Simulation summary

1. orthorhombic YGeO<sub>3</sub> in Pnma: r2SCAN crystal density 4.91 g/cm³, energy relative to the most stable decomposition products 61 meV atom⁻¹, cohesive energy (E<sub>coh</sub>) 6.08 eV/atom
2. hexagonal V<sub>2</sub>AsSe in P-6m2: r2SCAN+rVV10 E<sub>f</sub> -0.80 eV/atom